With r²SCAN, we obtain for Y5Ir2O12 (space group C2/m) an energy of formation of -2.87 eV/atom.